Relaxed structures from a DFT study of these cases:
- bis(1-dimethylamino-2-propoxo)copper adsorbed on amorphous Si3N4 with 4.3 NH2 and 4.3 NH per nm²
- the reaction N-H* + Cu(dmap)2 → N-Cu(dmap)* + Hdmap (Cu(dmap)2 = bis(1-dimethylamino-2-propoxo)copper) on amorphous Si3N4 with 4.3 NH2 and 4.3 NH per nm²

They can include metastable forms and reference structures, such as a clean host or a free molecule. Learned potentials proposed many of the starting structures, and made any amorphous part.

A slab (C10CuH80N94O2Si62, net moment 1 μB), relaxed in r2SCAN+rVV10 with the first 78 atoms held:
249
Lattice="14.8504 0 0 -0.2059 15.6823 0 0 0 32.5" pbc="T T F"
H 13.02 4.703 6
H 5.492 12.544 6
H 11.577 2.737 6.169
H 2.224 5.796 6.18
H 4.048 10.578 6.169
H 9.546 13.637 6.18
H 4.895 0.087 6.398
H 6.408 2.757 6.418
H 12.217 7.928 6.398
H 13.73 10.598 6.418
H 0.223 4.558 6.589
H 7.545 12.399 6.589
H 4.157 3.87 6.727
H 11.479 11.711 6.727
H 0.017 7.137 6.786
H 7.34 14.978 6.786
Si 12.192 3.86 6.898
Si 4.664 11.701 6.898
H 9.923 7.277 7.009
H 2.395 15.118 7.009
H 13.265 0.943 7.178
H 5.736 8.784 7.178
N 12.342 7.451 7.282
N 4.814 15.292 7.282
H 1.965 1.413 7.474
N 8.97 2.868 7.483
N 0.587 4.529 7.536
Si 2.178 5.07 7.478
H 9.287 9.254 7.474
N 1.441 10.709 7.483
N 7.909 12.37 7.536
Si 9.501 12.911 7.478
N 3.631 4.099 7.553
H 8.647 6.42 7.608
H 5.314 6.986 7.606
N 10.953 11.94 7.553
H 1.118 14.262 7.608
H 12.636 14.827 7.606
Si 7.124 2.7 7.714
N 10.98 4.927 7.706
Si 14.446 10.541 7.714
N 3.452 12.768 7.706
N 5.484 6.014 7.828
N 12.807 13.855 7.828
Si 10.975 6.671 7.867
Si 13.918 7.426 7.882
Si 3.447 14.512 7.867
Si 6.389 15.267 7.882
N 8.33 5.551 8.019
N 0.802 13.392 8.019
N 13.073 3.293 8.276
N 5.545 11.134 8.276
N 2.119 1.667 8.433
Si 9.514 4.366 8.401
N 9.441 9.508 8.433
Si 1.986 12.207 8.401
N 6.909 1.189 8.522
Si 13.011 1.568 8.501
N 14.232 9.03 8.522
Si 5.483 9.41 8.501
Si 4.238 5.205 8.708
Si 11.56 13.046 8.708
Si 14.318 4.451 8.774
Si 6.811 5.541 8.783
N 2.79 6.118 8.84
Si 6.79 12.292 8.774
Si 14.133 13.382 8.783
N 10.112 13.959 8.84
Si 9.845 1.893 8.914
N 6.641 3.792 8.904
Si 2.317 9.734 8.914
N 13.964 11.633 8.904
N 11.346 1.037 8.985
N 3.818 8.878 8.985
N 14.023 6.166 9.137
N 6.495 14.007 9.137
N 10.729 7.092 9.543
N 3.201 14.934 9.543
Si 3.129 1.02 9.637
N 14.384 1.164 9.559
Si 0.956 2.191 9.612
Si 10.46 8.866 9.63
N 6.858 9.016 9.56
Si 8.285 10.036 9.617
N 9.851 3.388 9.789
Si 2.905 7.545 9.844
N 2.322 11.235 9.784
Si 10.219 15.385 9.841
N 9.022 0.717 9.899
N 1.502 8.553 9.897
N 4.608 1.693 9.99
Si 5.523 3.096 10.009
N 0.443 3.789 9.997
N 11.947 9.523 9.996
Si 12.863 10.936 10.037
N 7.772 11.634 9.998
Si 7.367 1.074 10.219
Si 14.705 8.925 10.215
N 4.677 4.537 10.341
N 6.418 6.397 10.303
N 12 12.376 10.344
N 13.747 14.225 10.316
N 2.126 1.852 10.811
Si 13.812 6.341 10.828
N 9.471 9.709 10.809
Si 6.279 14.175 10.822
Si 14.517 0.031 10.898
Si 6.985 7.882 10.899
N 6.687 2.449 11.141
Si 11.041 6.256 11.095
N 14.107 10.323 11.096
Si 3.51 14.131 11.117
N 6.349 0.095 11.231
N 12.524 5.322 11.274
N 13.687 7.951 11.255
N 4.989 13.173 11.299
Si 2.654 11.27 11.437
Si 10.184 3.416 11.451
Si 5.756 5.354 11.487
N 3.522 7.365 11.466
Si 13.046 13.21 11.509
N 10.833 15.203 11.459
Si 4.978 1.078 11.629
Si 0.7 4.333 11.623
N 0.408 5.974 11.6
N 8.431 7.305 11.592
Si 12.254 8.854 11.612
Si 8.026 12.176 11.626
N 7.727 13.815 11.593
N 0.899 15.148 11.627
N 9.975 5.092 11.743
N 11.708 2.658 11.825
N 4.171 10.494 11.79
N 2.44 12.948 11.759
N 11.083 7.67 12.131
N 3.559 15.565 12.144
N 2.309 4.311 12.233
N 13.684 0.741 12.263
Si 11.935 0.943 12.269
Si 2.66 2.634 12.276
N 7.197 4.733 12.318
N 6.168 8.59 12.275
Si 4.424 8.79 12.273
Si 10.009 10.492 12.271
N 9.627 12.158 12.252
Si 12.73 3.981 12.412
Si 8.538 5.775 12.394
Si 5.201 11.78 12.374
N 14.491 12.595 12.376
Si 0.998 13.623 12.428
N 9.084 2.672 12.532
Si 3.117 5.897 12.531
H 0.54 6.451 12.487
N 1.564 10.523 12.525
Si -0.08 10.914 12.536
Si 10.425 13.754 12.546
H 7.859 14.314 12.466
Si 7.439 3.041 12.563
N 14.395 3.461 12.588
N 11.66 10.168 12.591
N 6.861 11.305 12.581
N 4.307 2.319 12.69
H 4.755 3.221 12.821
Si 9.467 7.938 12.824
Si 2.147 0.112 12.851
N 4.757 5.511 12.861
N 12.078 13.495 12.896
H 9.466 1.956 13.141
Si 14.68 1.873 13.229
H 1.947 9.854 13.182
N 1.599 1.687 13.327
N 8.949 9.516 13.323
Si 7.178 9.732 13.294
H 12.137 10.465 13.435
H 12.416 13.034 13.728
H 5.175 5.498 13.777
N 2.199 6.487 13.843
N 9.026 6.611 13.849
N 11.316 0.922 13.893
N 3.828 8.83 13.913
N 9.477 14.291 13.863
N 1.487 14.468 13.885
N 6.853 2.317 13.997
N 12.303 4.541 13.982
N 14.078 10.324 14.022
N 4.669 12.1 14.005
H 3.726 12.467 14.062
H 5.879 2.199 14.228
H 11.365 4.858 14.184
H 2.364 7.42 14.196
H 14.174 9.326 14.175
H 9.452 15.243 14.191
H 4.019 9.752 14.3
H 11.544 0.084 14.416
H 11.705 1.707 14.408
H 8.934 13.635 14.398
H 1.79 5.844 14.501
H 4.288 8.166 14.527
H 5.28 12.721 14.523
H 9.596 6.186 14.581
H 2.072 14.085 14.613
N 14.037 1.796 14.835
H 7.449 2.328 14.809
H 12.657 3.994 14.755
H 14.435 10.8 14.842
N 6.659 9.663 14.91
H 6.955 5.866 15.046
H 10.884 8.788 15.026
H 11.715 7.214 15.141
H 13.866 0.849 15.152
H 5.97 10.329 15.226
H 8.481 4.365 15.277
H 14.645 2.24 15.513
C 11.556 8.177 15.628
H 12.516 8.704 15.711
H 7.297 9.367 15.654
H 10.308 2.831 15.849
H 6.248 7.308 15.768
C 6.457 6.251 15.935
H 9.548 10.134 15.99
H 5.52 5.702 16.114
C 8.916 4.406 16.296
O 9.876 5.415 16.381
H 8.806 2.24 16.575
C 9.542 3.051 16.593
Cu 9.127 7.096 16.797
N 10.977 7.972 16.962
C 9.368 9.815 17.034
N 7.345 6.111 17.099
O 8.402 8.801 17.073
H 6.932 4.024 17.168
C 7.786 4.71 17.276
H 12.028 6.196 17.274
H 7.966 11.402 17.386
H 11.513 9.958 17.504
H 10.012 3.07 17.579
C 10.666 9.263 17.612
C 11.89 7.156 17.768
C 8.897 11.03 17.818
H 9.635 11.836 17.792
H 12.858 7.663 17.886
H 6.439 7.68 18.136
H 8.183 4.618 18.292
C 6.668 6.627 18.293
H 5.745 6.064 18.489
H 10.509 9.063 18.676
H 11.454 6.986 18.752
H 8.705 10.755 18.858
H 7.33 6.54 19.154

A slab (C10CuH80N94O2Si62, net moment 1 μB), relaxed in r2SCAN+rVV10 with the first 78 atoms held:
249
Lattice="14.8504 0 0 -0.2059 15.6823 0 0 0 32.5" pbc="T T F"
H 13.02 4.703 6
H 5.492 12.544 6
H 11.577 2.737 6.169
H 2.224 5.796 6.18
H 4.048 10.578 6.169
H 9.546 13.637 6.18
H 4.895 0.087 6.398
H 6.408 2.757 6.418
H 12.217 7.928 6.398
H 13.73 10.598 6.418
H 0.223 4.558 6.589
H 7.545 12.399 6.589
H 4.157 3.87 6.727
H 11.479 11.711 6.727
H 0.017 7.137 6.786
H 7.34 14.978 6.786
Si 12.192 3.86 6.898
Si 4.664 11.701 6.898
H 9.923 7.277 7.009
H 2.395 15.118 7.009
H 13.265 0.943 7.178
H 5.736 8.784 7.178
N 12.342 7.451 7.282
N 4.814 15.292 7.282
H 1.965 1.413 7.474
N 8.97 2.868 7.483
N 0.587 4.529 7.536
Si 2.178 5.07 7.478
H 9.287 9.254 7.474
N 1.441 10.709 7.483
N 7.909 12.37 7.536
Si 9.501 12.911 7.478
N 3.631 4.099 7.553
H 8.647 6.42 7.608
H 5.314 6.986 7.606
N 10.953 11.94 7.553
H 1.118 14.262 7.608
H 12.636 14.827 7.606
Si 7.124 2.7 7.714
N 10.98 4.927 7.706
Si 14.446 10.541 7.714
N 3.452 12.768 7.706
N 5.484 6.014 7.828
N 12.807 13.855 7.828
Si 10.975 6.671 7.867
Si 13.918 7.426 7.882
Si 3.447 14.512 7.867
Si 6.389 15.267 7.882
N 8.33 5.551 8.019
N 0.802 13.392 8.019
N 13.073 3.293 8.276
N 5.545 11.134 8.276
N 2.119 1.667 8.433
Si 9.514 4.366 8.401
N 9.441 9.508 8.433
Si 1.986 12.207 8.401
N 6.909 1.189 8.522
Si 13.011 1.568 8.501
N 14.232 9.03 8.522
Si 5.483 9.41 8.501
Si 4.238 5.205 8.708
Si 11.56 13.046 8.708
Si 14.318 4.451 8.774
Si 6.811 5.541 8.783
N 2.79 6.118 8.84
Si 6.79 12.292 8.774
Si 14.133 13.382 8.783
N 10.112 13.959 8.84
Si 9.845 1.893 8.914
N 6.641 3.792 8.904
Si 2.317 9.734 8.914
N 13.964 11.633 8.904
N 11.346 1.037 8.985
N 3.818 8.878 8.985
N 14.023 6.166 9.137
N 6.495 14.007 9.137
N 10.729 7.092 9.543
N 3.201 14.934 9.543
Si 3.139 1.028 9.627
N 14.39 1.169 9.558
Si 0.963 2.196 9.617
Si 10.459 8.866 9.63
N 6.859 9.012 9.557
Si 8.284 10.034 9.616
N 9.86 3.388 9.786
Si 2.906 7.546 9.841
N 2.323 11.234 9.784
Si 10.224 15.386 9.838
N 9.028 0.708 9.891
N 1.502 8.553 9.898
N 4.625 1.683 9.996
Si 5.543 3.097 10.038
N 0.446 3.792 10.001
N 11.945 9.526 9.995
Si 12.863 10.937 10.037
N 7.772 11.633 9.996
Si 7.383 1.084 10.216
Si 14.704 8.925 10.215
N 4.677 4.534 10.343
N 6.414 6.392 10.316
N 12 12.377 10.344
N 13.743 14.229 10.316
N 2.151 1.869 10.807
Si 13.802 6.342 10.826
N 9.47 9.71 10.809
Si 6.278 14.184 10.824
Si 14.516 0.035 10.895
Si 6.984 7.882 10.901
N 6.788 2.481 11.093
Si 11.029 6.256 11.097
N 14.108 10.324 11.095
Si 3.5 14.101 11.104
N 6.359 0.11 11.255
N 12.513 5.323 11.276
N 13.681 7.954 11.252
N 4.99 13.168 11.288
Si 10.186 3.413 11.448
Si 2.648 11.257 11.44
Si 5.719 5.373 11.509
N 3.528 7.372 11.459
Si 13.042 13.213 11.509
N 10.84 15.208 11.459
Si 4.93 1.017 11.612
Si 0.702 4.345 11.627
N 0.397 5.98 11.596
N 8.429 7.306 11.598
Si 12.25 8.855 11.61
Si 8.024 12.179 11.621
N 7.727 13.818 11.587
N 0.901 15.153 11.614
N 9.957 5.09 11.745
N 11.71 2.662 11.833
N 4.168 10.492 11.796
N 2.428 12.935 11.757
N 11.079 7.672 12.131
N 3.553 15.513 12.145
N 2.308 4.335 12.245
N 9.627 12.165 12.25
N 13.693 0.749 12.263
Si 11.942 0.949 12.273
Si 2.693 2.67 12.26
N 6.175 8.606 12.27
Si 4.431 8.787 12.277
Si 10.008 10.496 12.269
Si 12.73 3.986 12.416
N 7.164 4.752 12.375
Si 8.524 5.781 12.408
Si 5.201 11.78 12.371
N 14.487 12.598 12.375
Si 0.993 13.628 12.423
N 9.085 2.654 12.518
Si 7.445 3.067 12.54
Si 3.107 5.932 12.544
H 0.544 6.466 12.476
N 1.557 10.514 12.529
Si -0.085 10.916 12.536
Si 10.424 13.761 12.541
H 7.882 14.306 12.464
N 4.341 2.339 12.581
N 14.398 3.47 12.593
N 11.66 10.172 12.588
N 6.861 11.312 12.579
Si 2.146 0.121 12.837
Si 9.467 7.943 12.826
N 4.757 5.662 12.902
N 12.076 13.499 12.901
Si 14.698 1.884 13.227
H 9.494 2.069 13.238
H 1.936 9.837 13.181
N 1.624 1.706 13.314
N 8.95 9.522 13.323
Si 7.179 9.739 13.291
H 4.801 2.601 13.447
H 12.134 10.462 13.436
H 5.078 5.151 13.712
H 12.409 13.01 13.719
N 2.132 6.52 13.823
N 9.443 14.327 13.828
N 11.353 0.919 13.913
N 9.031 6.618 13.856
N 3.837 8.812 13.916
N 1.474 14.483 13.877
N 6.739 2.477 14.019
N 12.303 4.541 13.987
N 14.07 10.331 14.023
N 4.671 12.109 14.001
H 3.727 12.474 14.061
H 6.818 1.478 14.173
H 11.362 4.85 14.194
H 2.342 7.43 14.213
H 14.164 9.332 14.174
H 9.553 15.256 14.205
H 4.027 9.727 14.317
H 11.638 0.088 14.42
H 11.751 1.708 14.414
H 1.725 5.865 14.472
H 4.303 8.134 14.511
H 5.284 12.728 14.518
H 9.034 13.658 14.461
H 9.61 6.196 14.58
H 2.053 14.102 14.611
N 14.067 1.798 14.839
H 7.1 2.947 14.841
H 12.669 4.005 14.762
H 14.436 10.804 14.841
N 6.664 9.678 14.909
H 6.929 5.888 15.033
H 10.989 8.728 14.988
H 13.926 0.847 15.159
H 11.755 7.129 15.168
H 5.971 10.341 15.221
H 8.475 4.414 15.292
H 14.676 2.255 15.508
C 11.625 8.112 15.622
H 6.255 7.356 15.72
H 12.603 8.604 15.706
H 7.313 9.401 15.652
H 10.278 2.852 15.894
C 6.449 6.301 15.917
H 9.627 10.103 15.88
H 5.504 5.775 16.117
C 8.9 4.444 16.318
O 9.875 5.433 16.404
H 8.738 2.28 16.55
C 9.489 3.074 16.614
Cu 9.145 7.135 16.78
C 9.443 9.847 16.941
N 11.016 7.975 16.951
O 8.456 8.859 17.038
N 7.342 6.179 17.081
H 6.904 4.1 17.194
H 8.076 11.479 17.206
C 7.767 4.778 17.287
H 12.009 6.183 17.35
H 11.591 9.971 17.407
C 10.731 9.299 17.544
H 9.925 3.065 17.616
H 9.757 11.904 17.572
C 9.003 11.116 17.654
C 11.889 7.164 17.806
H 12.869 7.647 17.925
H 6.454 7.779 18.083
H 8.162 4.699 18.305
C 6.676 6.729 18.265
H 5.749 6.18 18.48
H 10.568 9.149 18.616
H 8.814 10.912 18.711
H 11.428 7.044 18.786
H 7.342 6.659 19.125

A slab (C10CuH80N94O2Si62, net moment 1 μB), relaxed in r2SCAN+rVV10 with the first 78 atoms held:
249
Lattice="14.8504 0 0 -0.2059 15.6823 0 0 0 32.5" pbc="T T F"
H 13.02 4.703 6
H 5.492 12.544 6
H 11.577 2.737 6.169
H 2.224 5.796 6.18
H 4.048 10.578 6.169
H 9.546 13.637 6.18
H 4.895 0.087 6.398
H 6.408 2.757 6.418
H 12.217 7.928 6.398
H 13.73 10.598 6.418
H 0.223 4.558 6.589
H 7.545 12.399 6.589
H 4.157 3.87 6.727
H 11.479 11.711 6.727
H 0.017 7.137 6.786
H 7.34 14.978 6.786
Si 12.192 3.86 6.898
Si 4.664 11.701 6.898
H 9.923 7.277 7.009
H 2.395 15.118 7.009
H 13.265 0.943 7.178
H 5.736 8.784 7.178
N 12.342 7.451 7.282
N 4.814 15.292 7.282
H 1.965 1.413 7.474
N 8.97 2.868 7.483
N 0.587 4.529 7.536
Si 2.178 5.07 7.478
H 9.287 9.254 7.474
N 1.441 10.709 7.483
N 7.909 12.37 7.536
Si 9.501 12.911 7.478
N 3.631 4.099 7.553
H 8.647 6.42 7.608
H 5.314 6.986 7.606
N 10.953 11.94 7.553
H 1.118 14.262 7.608
H 12.636 14.827 7.606
Si 7.124 2.7 7.714
N 10.98 4.927 7.706
Si 14.446 10.541 7.714
N 3.452 12.768 7.706
N 5.484 6.014 7.828
N 12.807 13.855 7.828
Si 10.975 6.671 7.867
Si 13.918 7.426 7.882
Si 3.447 14.512 7.867
Si 6.389 15.267 7.882
N 8.33 5.551 8.019
N 0.802 13.392 8.019
N 13.073 3.293 8.276
N 5.545 11.134 8.276
N 2.119 1.667 8.433
Si 9.514 4.366 8.401
N 9.441 9.508 8.433
Si 1.986 12.207 8.401
N 6.909 1.189 8.522
Si 13.011 1.568 8.501
N 14.232 9.03 8.522
Si 5.483 9.41 8.501
Si 4.238 5.205 8.708
Si 11.56 13.046 8.708
Si 14.318 4.451 8.774
Si 6.811 5.541 8.783
N 2.79 6.118 8.84
Si 6.79 12.292 8.774
Si 14.133 13.382 8.783
N 10.112 13.959 8.84
Si 9.845 1.893 8.914
N 6.641 3.792 8.904
Si 2.317 9.734 8.914
N 13.964 11.633 8.904
N 11.346 1.037 8.985
N 3.818 8.878 8.985
N 14.023 6.166 9.137
N 6.495 14.007 9.137
N 10.729 7.092 9.543
N 3.201 14.934 9.543
Si 3.127 1.016 9.637
N 14.38 1.169 9.566
Si 0.955 2.189 9.607
Si 10.462 8.868 9.628
N 6.859 9.014 9.566
Si 8.286 10.037 9.618
N 9.842 3.393 9.789
Si 2.903 7.544 9.845
N 2.331 11.233 9.787
Si 10.222 15.387 9.844
N 9.024 0.721 9.906
N 1.5 8.549 9.891
N 4.604 1.694 9.989
Si 5.52 3.095 10.007
N 0.461 3.794 9.98
N 11.948 9.521 9.999
Si 12.866 10.936 10.04
N 7.775 11.636 9.997
Si 7.365 1.075 10.219
Si 14.706 8.924 10.217
N 4.675 4.537 10.34
N 6.42 6.391 10.305
N 12.002 12.375 10.344
N 13.743 14.231 10.315
N 2.119 1.842 10.81
Si 13.81 6.339 10.824
N 9.473 9.707 10.809
Si 6.275 14.175 10.822
Si 14.516 0.033 10.907
Si 6.985 7.873 10.897
N 6.68 2.45 11.143
Si 11.034 6.257 11.101
N 14.107 10.318 11.1
Si 3.509 14.126 11.111
N 6.348 0.096 11.228
N 12.52 5.319 11.271
N 13.684 7.947 11.258
N 4.983 13.169 11.277
Si 10.168 3.415 11.449
Si 2.665 11.266 11.447
Si 5.747 5.353 11.49
N 3.513 7.362 11.469
Si 13.049 13.21 11.509
N 10.843 15.21 11.46
Si 4.977 1.073 11.627
Si 0.71 4.33 11.604
N 0.406 5.97 11.597
N 8.43 7.306 11.61
Si 12.256 8.855 11.617
Si 8.032 12.182 11.624
N 7.72 13.816 11.599
N 0.899 15.141 11.625
N 11.69 2.643 11.791
N 9.973 5.091 11.769
N 4.189 10.503 11.825
N 2.442 12.947 11.759
N 11.083 7.666 12.146
N 3.559 15.561 12.137
N 2.311 4.297 12.22
N 9.635 12.169 12.246
N 13.693 0.745 12.282
Si 11.947 0.94 12.273
Si 2.659 2.622 12.265
N 7.193 4.737 12.318
N 6.155 8.569 12.275
Si 4.4 8.788 12.276
Si 10.015 10.502 12.267
Si 12.735 3.934 12.353
Si 8.531 5.778 12.415
Si 5.213 11.823 12.399
N 14.493 12.592 12.367
Si 0.999 13.615 12.425
N 9.074 2.682 12.543
N 14.394 3.441 12.524
Si 3.099 5.888 12.541
H 0.511 6.43 12.494
N 1.563 10.498 12.51
Si -0.076 10.911 12.541
H 7.843 14.308 12.479
Si 7.425 3.047 12.566
N 11.661 10.169 12.591
N 6.875 11.296 12.575
Si 10.433 13.762 12.553
N 4.303 2.31 12.69
Si 2.152 0.098 12.845
H 4.748 3.213 12.829
Si 9.467 7.954 12.838
N 4.745 5.498 12.866
N 12.086 13.502 12.896
H 9.4 1.868 13.052
Si 14.705 1.898 13.245
Si 7.165 9.717 13.225
H 1.99 9.937 13.24
N 1.608 1.67 13.331
N 8.941 9.536 13.317
H 12.137 10.461 13.438
H 12.429 13.055 13.733
H 5.173 5.524 13.778
N 11.325 0.977 13.899
N 2.2 6.441 13.875
N 8.991 6.634 13.874
N 3.78 8.792 13.9
N 9.482 14.318 13.852
N 1.487 14.462 13.884
N 6.845 2.336 14.004
N 12.312 4.293 13.999
H 2.079 7.427 14.046
N 14.071 10.365 14.032
N 4.791 12.408 13.96
H 11.503 4.888 14.128
H 3.885 12.837 14.075
H 5.878 2.167 14.228
H 9.568 15.255 14.214
H 11.395 1.91 14.292
H 14.157 9.381 14.258
H 1.552 5.849 14.398
H 3.889 7.935 14.429
H 4.232 9.532 14.429
H 8.942 13.682 14.414
H 11.713 0.301 14.546
H 13.116 4.665 14.51
H 9.553 6.248 14.619
H 2.061 14.076 14.62
H 7.446 2.317 14.812
N 6.515 9.657 14.831
H 14.359 10.903 14.84
H 5.034 11.832 14.753
N 14.206 1.993 14.9
H 2.916 3.283 14.881
H 13.565 7.088 14.935
H 13.245 2.295 15.012
H 6.381 8.713 15.174
H 0.295 7.718 15.441
H 14.376 1.192 15.503
H 7.103 10.144 15.498
O 0.164 5.016 15.662
C 3.173 3.743 15.831
H 3.002 4.816 15.764
C 14.211 7.281 15.798
H 2.357 1.337 15.925
H 4.236 3.552 16.045
H 12.448 5.354 16.388
H 13.72 8.011 16.449
C 14.496 5.973 16.53
H 11.92 3.206 16.593
Cu 0.249 3.325 16.561
H 0.872 15.054 16.606
C 2.484 1.711 16.946
N 2.322 3.177 16.876
C 13.207 5.439 17.168
H 3.498 1.453 17.294
H 0.358 6.201 17.353
O 0.173 1.695 17.548
C 12.284 3.217 17.622
C 1.137 15.28 17.643
N 13.455 4.091 17.708
C 1.399 1.109 17.84
H 12.584 2.211 17.917
H 12.818 6.108 17.948
H 2.095 14.805 17.875
H 2.47 4.889 18.068
C 2.637 3.814 18.157
H 11.474 3.568 18.278
H 0.373 14.853 18.294
H 3.688 3.641 18.431
H 1.681 1.292 18.898
H 1.997 3.417 18.941
C 13.925 4.147 19.094
H 14.769 4.833 19.167
H 14.245 3.149 19.391
H 13.126 4.501 19.763

A slab (C10CuH80N94O2Si62, net moment 1 μB), relaxed in r2SCAN+rVV10 with the first 78 atoms held:
249
Lattice="14.8504 0 0 -0.2059 15.6823 0 0 0 32.5" pbc="T T F"
H 13.02 4.703 6
H 5.492 12.544 6
H 11.577 2.737 6.169
H 2.224 5.796 6.18
H 4.048 10.578 6.169
H 9.546 13.637 6.18
H 4.895 0.087 6.398
H 6.408 2.757 6.418
H 12.217 7.928 6.398
H 13.73 10.598 6.418
H 0.223 4.558 6.589
H 7.545 12.399 6.589
H 4.157 3.87 6.727
H 11.479 11.711 6.727
H 0.017 7.137 6.786
H 7.34 14.978 6.786
Si 12.192 3.86 6.898
Si 4.664 11.701 6.898
H 9.923 7.277 7.009
H 2.395 15.118 7.009
H 13.265 0.943 7.178
H 5.736 8.784 7.178
N 12.342 7.451 7.282
N 4.814 15.292 7.282
H 1.965 1.413 7.474
N 8.97 2.868 7.483
N 0.587 4.529 7.536
Si 2.178 5.07 7.478
H 9.287 9.254 7.474
N 1.441 10.709 7.483
N 7.909 12.37 7.536
Si 9.501 12.911 7.478
N 3.631 4.099 7.553
H 8.647 6.42 7.608
H 5.314 6.986 7.606
N 10.953 11.94 7.553
H 1.118 14.262 7.608
H 12.636 14.827 7.606
Si 7.124 2.7 7.714
N 10.98 4.927 7.706
Si 14.446 10.541 7.714
N 3.452 12.768 7.706
N 5.484 6.014 7.828
N 12.807 13.855 7.828
Si 10.975 6.671 7.867
Si 13.918 7.426 7.882
Si 3.447 14.512 7.867
Si 6.389 15.267 7.882
N 8.33 5.551 8.019
N 0.802 13.392 8.019
N 13.073 3.293 8.276
N 5.545 11.134 8.276
N 2.119 1.667 8.433
Si 9.514 4.366 8.401
N 9.441 9.508 8.433
Si 1.986 12.207 8.401
N 6.909 1.189 8.522
Si 13.011 1.568 8.501
N 14.232 9.03 8.522
Si 5.483 9.41 8.501
Si 4.238 5.205 8.708
Si 11.56 13.046 8.708
Si 14.318 4.451 8.774
Si 6.811 5.541 8.783
N 2.79 6.118 8.84
Si 6.79 12.292 8.774
Si 14.133 13.382 8.783
N 10.112 13.959 8.84
Si 9.845 1.893 8.914
N 6.641 3.792 8.904
Si 2.317 9.734 8.914
N 13.964 11.633 8.904
N 11.346 1.037 8.985
N 3.818 8.878 8.985
N 14.023 6.166 9.137
N 6.495 14.007 9.137
N 10.729 7.092 9.543
N 3.201 14.934 9.543
Si 3.141 1.026 9.627
N 14.387 1.174 9.565
Si 0.965 2.195 9.616
Si 10.459 8.867 9.629
N 6.857 9.004 9.563
Si 8.282 10.03 9.618
N 9.865 3.391 9.786
Si 2.898 7.547 9.834
N 2.327 11.232 9.788
Si 10.225 15.387 9.84
N 9.028 0.708 9.89
N 1.496 8.552 9.886
N 4.629 1.676 9.989
Si 5.541 3.092 10.039
N 0.455 3.799 9.992
N 11.946 9.524 9.996
Si 12.861 10.939 10.037
N 7.771 11.629 9.995
Si 7.382 1.083 10.217
Si 14.703 8.929 10.215
N 6.429 6.37 10.319
N 12 12.377 10.343
N 13.74 14.233 10.316
N 4.677 4.532 10.355
N 2.15 1.866 10.806
Si 13.799 6.346 10.817
N 9.47 9.705 10.81
Si 6.269 14.18 10.824
Si 14.516 0.036 10.903
Si 6.981 7.862 10.898
N 6.786 2.482 11.1
Si 11.029 6.261 11.098
N 14.102 10.323 11.099
Si 3.494 14.098 11.099
N 6.361 0.108 11.253
N 12.515 5.326 11.261
N 13.683 7.953 11.257
N 4.978 13.16 11.267
Si 10.195 3.413 11.447
Si 2.653 11.259 11.45
Si 5.746 5.342 11.525
N 3.489 7.376 11.457
Si 13.042 13.215 11.51
N 10.843 15.213 11.461
Si 4.931 1.01 11.614
Si 0.705 4.341 11.614
N 0.401 5.987 11.602
N 8.427 7.31 11.624
Si 12.25 8.859 11.613
Si 8.022 12.172 11.622
N 7.709 13.806 11.598
N 0.901 15.15 11.615
N 11.72 2.663 11.835
N 9.969 5.092 11.758
N 4.176 10.5 11.822
N 2.426 12.935 11.761
N 11.08 7.674 12.139
N 3.547 15.511 12.136
N 2.31 4.325 12.215
N 9.627 12.169 12.243
N 13.7 0.75 12.278
Si 11.948 0.948 12.283
Si 2.694 2.658 12.262
N 6.145 8.565 12.264
Si 4.397 8.786 12.27
Si 10.007 10.503 12.266
Si 12.743 3.988 12.394
N 7.195 4.75 12.377
Si 8.539 5.782 12.426
Si 5.21 11.813 12.393
N 14.487 12.597 12.371
Si 0.992 13.627 12.426
N 9.097 2.636 12.503
Si 7.464 3.065 12.541
Si 3.123 5.893 12.505
H 0.417 6.461 12.494
N 1.551 10.501 12.523
Si -0.088 10.915 12.541
Si 10.424 13.764 12.542
H 7.851 14.295 12.475
N 4.331 2.312 12.589
N 14.403 3.471 12.566
N 11.656 10.175 12.588
N 6.868 11.282 12.571
Si 2.146 0.117 12.839
Si 9.47 7.961 12.843
N 4.745 5.546 12.884
N 12.075 13.498 12.898
Si 14.7 1.899 13.233
H 9.513 2.065 13.231
Si 7.155 9.7 13.235
H 1.96 9.889 13.22
N 1.622 1.701 13.313
H 4.865 2.722 13.344
N 8.937 9.542 13.322
H 12.123 10.478 13.435
H 12.409 13.018 13.721
H 5.101 5.842 13.789
N 9.457 14.323 13.836
N 11.356 0.918 13.921
N 12.323 4.606 13.943
N 2.244 6.423 13.931
N 9.019 6.637 13.879
N 3.792 8.765 13.898
N 1.471 14.482 13.88
N 6.762 2.496 14.018
H 11.412 5.028 14.05
H 2.127 7.429 14.008
N 14.052 10.352 14.027
N 4.794 12.385 13.961
H 1.393 5.903 14.138
H 3.874 12.771 14.109
H 6.85 1.512 14.238
H 14.033 9.352 14.186
H 9.517 15.262 14.195
H 11.62 0.072 14.416
H 11.785 1.686 14.431
H 4.107 9.61 14.365
H 8.945 13.673 14.41
H 4.105 7.985 14.482
H 9.584 6.262 14.628
H 2.043 14.104 14.62
H 12.566 4.037 14.742
H 5.105 11.827 14.745
N 14.066 1.923 14.843
H 6.986 3.045 14.837
N 6.52 9.605 14.837
H 14.423 10.8 14.856
H 4.469 3.603 15.097
H 6.121 8.713 15.104
H 14.043 1.016 15.295
H 14.624 2.548 15.421
H 6.056 5.032 15.431
H 0.666 8.19 15.587
H 7.176 9.893 15.551
H 2.941 2.892 15.651
O 4.658 6.53 15.717
H 2.175 9.083 15.815
Cu 2.887 5.801 15.881
H 14.501 6.348 15.914
H 7.337 7.037 15.903
C 3.936 3.214 15.961
O 1.176 4.955 16.063
C 5.667 5.708 16.223
C 1.366 8.568 16.332
H 4.492 2.353 16.361
H 13.567 4.161 16.621
C 0.192 5.73 16.664
C 6.85 6.521 16.731
N 3.808 4.275 16.969
H 0.827 9.285 16.974
N 1.899 7.459 17.115
H 7.598 5.878 17.206
C 5.111 4.839 17.349
C 13.999 4.85 17.344
H 6.502 7.254 17.465
H 5.814 4.04 17.635
H 3.665 8.451 17.62
C 0.81 6.67 17.705
H 2.085 3.469 17.812
H 13.19 5.444 17.778
C 3.086 3.757 18.129
H 14.467 4.259 18.137
C 2.823 7.97 18.12
H 4.944 5.474 18.225
H 0.049 7.328 18.16
H 1.239 6.052 18.498
H 3.61 2.893 18.561
H 3.21 7.142 18.715
H 2.338 8.692 18.795
H 3.008 4.535 18.89
